First-principles data

detailed balance with unit sticking on r2SCAN+rVV10//rev-vdW-DF2 predicts that AlH2I adsorbed on Al/Cu-terminated η2-CuAl(001) (axes b < c < a) (remark: the same calculation in rev-vdW-DF2 missed its lab check on binding energies) has a common logarithm of the desorption rate coefficient k_des in s⁻¹ at 200 °C of -8.0, a common logarithm of the desorption rate coefficient k_des in s⁻¹ at 300 °C of -3.6 and a common logarithm of the desorption rate coefficient k_des in s⁻¹ at 400 °C of -0.6.